InGa₃Al₂P₆ (P1), neutral P self-interstitial (Pᵢ), 24-atom cell by PBE0 (remark: doubtful: the step to a band edge, which was taken from another method's bands, may not hold here) -> calculated ε(lowest unoccupied) − ε(highest occupied) 0.000 eV
LiBO2 (I-42d), Co substituting for B, 1 in 8 by PBEsol0 -> calculated ε(lowest unoccupied) − ε(highest occupied) 4.210 eV, net spin magnetic moment per cell 4 Bohr magnetons, maximum atom-resolved spin moment 3.017 Bohr magnetons
EuPb₃Te₄ (Pm3̄m), Sb atom occupying a Te lattice site (Sb_Te) (next to 6 Pb), 25% Sb by PBE -> calculated ε(lowest unoccupied) − ε(highest occupied) 0.000 eV
In₅P₄As (Cm), neutral In self-interstitial (Inᵢ), 30-atom cell by PBE -> calculated ε(lowest unoccupied) − ε(highest occupied) 0.000 eV
In₄TeSe₂S (P3m1), As atom occupying a Se lattice site (As_Se) (site 2 of 2), 25% As by PBE+D3(BJ) -> calculated ε(lowest unoccupied) − ε(highest occupied) 0.000 eV
Sb₄Se₃Te₃ (Pm), neutral Se-on-Sb antisite defect (Se_Sb) (next to 4 Se and 2 Te), 40-atom cell by r²SCAN+rVV10 -> calculated ε(lowest unoccupied) − ε(highest occupied) 0.000 eV
Cu₄OSe (P4̄3m), Bi atom occupying a Se lattice site (Bi_Se), 1 in 4 by revPBE+D3(BJ) -> calculated ε(lowest unoccupied) − ε(highest occupied) 0.000 eV
SnSi₂Ge₃ (P3m1), B atom occupying a Si lattice site (B_Si) (site 1 of 2), 25% B by r²SCAN+rVV10 -> calculated ε(lowest unoccupied) − ε(highest occupied) 0.000 eV
InN (indium(III) nitride) (Cmc2₁), O atom occupying a N lattice site (O_N), under -2.25% of biaxial strain in the (11-20) plane, 1 in 16 by PBEsol -> calculated ε(lowest unoccupied) − ε(highest occupied) 0.000 eV
In₄Ga₂P₃Sb₃ (P3m1), Ti atom occupying a Ga lattice site (Ti_Ga) (next to 4 P), 16.7% Ti by PBEsol (remark: doubtful: the moment doesn't fit the electron count, so bands are partly filled on this k-mesh) -> calculated ε(lowest unoccupied) − ε(highest occupied) 0.000 eV
NaSi (sodium silicide) (C2/c), Ge atom occupying a Si lattice site (Ge_Si) (site 1 of 2), 1 in 16 by PBEsol -> calculated ε(lowest unoccupied) − ε(highest occupied) 1.057 eV
Al₃As₂Sb (Cm), neutral Al-on-Sb antisite defect (Al_Sb), 30-atom cell by HSE06@PBE -> calculated ε(lowest unoccupied) − ε(highest occupied) 0.688 eV
GaSBr (Pmmn), Te atom occupying a Br lattice site (Te_Br), 1 in 8 by HSE06@PBE -> calculated ε(lowest unoccupied) − ε(highest occupied) 1.083 eV, net spin magnetic moment per cell 1 Bohr magnetons, maximum atom-resolved spin moment 0.338 Bohr magnetons
Al₂AsSb (P1), S atom occupying an As lattice site (S_As) (site 3 of 3), 1 in 6 by PBE -> calculated ε(lowest unoccupied) − ε(highest occupied) 0.000 eV
MoSeTe (P-6m2), neutral Te vacancy, 24-atom cell by LDA -> calculated ε(lowest unoccupied) − ε(highest occupied) 0.187 eV
β-silicon nitride, neutral N-on-Si antisite defect (N_Si), 28-atom cell by HSE06 -> calculated ε(lowest unoccupied) − ε(highest occupied) 0.000 eV
rock salt lithium bromide (Fm3̄m), Mn atom occupying a Li lattice site (Mn_Li), 12.5% Mn by PBE+U -> calculated ε(lowest unoccupied) − ε(highest occupied) 0.000 eV
Be5O4S (R3m), As substituting for S, 1 in 4 by PBE+D3(BJ) -> calculated ε(lowest unoccupied) − ε(highest occupied) 0.000 eV
GeSb₂SeTe₃ (R3m), P atom occupying a Se lattice site (P_Se), under -1.5% of biaxial strain in the (0001) plane (on the ordered crystal's own axes), 1 in 4 by rVV10 -> calculated ε(lowest unoccupied) − ε(highest occupied) 0.000 eV
In₂GaAlP₄ (Cm), neutral P-on-Ga antisite defect (P_Ga) (site 1 of 2), 32-atom cell by LDA -> calculated ε(lowest unoccupied) − ε(highest occupied) 0.000 eV
Mn₄Al₁₁ (P1̄), Zn atom occupying an Al lattice site (Zn_Al) (site 3 of 6), 1 in 22 by PBEsol -> calculated ε(lowest unoccupied) − ε(highest occupied) 0.000 eV
SnCSi₆ (P4̄2m) by LDA -> calculated ε(lowest unoccupied) − ε(highest occupied) 0.000 eV
Al₄In₄Sb₅As₃ (P3m1), Hg atom occupying an In lattice site (Hg_In) (site 1 of 4), 8.33% Hg by PBE -> calculated ε(lowest unoccupied) − ε(highest occupied) 0.000 eV
cuprite copper(I) oxide, F atom occupying an O lattice site (F_O), 1 in 8 by AM05 -> calculated ε(lowest unoccupied) − ε(highest occupied) 0.000 eV
Y2Sc5N7 (R-3m) by PBEsol -> calculated ε(lowest unoccupied) − ε(highest occupied) 0.000 eV
Ge9Si25P2 (Cm), middle pair by PBEsol -> calculated ε(lowest unoccupied) − ε(highest occupied) 0.000 eV
In₂CS (R3m), neutral In vacancy defect (v_In) (4-fold site), 28-atom cell by PBE+D4 (remark: doubtful: the moment doesn't fit the electron count, so bands are partly filled on this k-mesh) -> calculated ε(lowest unoccupied) − ε(highest occupied) 0.000 eV
CsRb3Au4 (P4/mmm), Cd substituting for Au, 12.5% Cd by LDA -> calculated ε(lowest unoccupied) − ε(highest occupied) 0.000 eV
Cu₂ZnSnSe₄ (CZTSe) (I4̄2m), Br atom occupying a Se lattice site (Br_Se), 1 in 16 by PBE -> calculated ε(lowest unoccupied) − ε(highest occupied) 0.000 eV
In₅GaTe₂Se₄ (P3m1), neutral Se-on-Te antisite defect (Se_Te) (site 2 of 2), 36-atom cell by PBE+D3(BJ) -> calculated ε(lowest unoccupied) − ε(highest occupied) 0.121 eV
W₂SSe₃ (P3̄m1), P atom occupying a S lattice site (P_S), 25% P by PBE -> calculated ε(lowest unoccupied) − ε(highest occupied) 0.000 eV
KZnBi (P4/nmm), Ga atom occupying a Zn lattice site (Ga_Zn), 12.5% Ga by PBEsol -> calculated ε(lowest unoccupied) − ε(highest occupied) 0.000 eV